DFT results

Compound, Symmetry, System, Functional, Result
Y2FeC2, C2/m, -, r²SCAN, work of adhesion Wad on Al(111) (r2SCAN) 1.64 J m-2; interfacial energy with Al(111) (r2SCAN) 0.52 J m-2; adhesion-to-cohesion ratio for contact with aluminum (111) at the r²SCAN level 0.868
Sc2CuAl3, R-3m, "partner: Al(111), face: (0 0 1)", r²SCAN, work of adhesion Wad on Al(111) (r2SCAN) 2.99 J m-2